Calculated properties

The (10-10) surface of Zr3Ir2PdAl3 (P-62m) (18.5 Å film) was studied in DFT-r2SCAN, where its calculated VBM–CBM gap equals 0.00 eV.
CsGaCl3 (P-1) was studied in DFT-HSE06, where its calculated VBM–CBM gap equals 5.01 eV.
Within r2SCAN+SOC, Sc6IrSb2 (P-62m) is found to have a calculated VBM–CBM gap of 0.00 eV.
Ag5Hf (P4/mmm, no. 123) was studied in r2SCAN+SOC, where its calculated VBM–CBM gap equals 0.00 eV.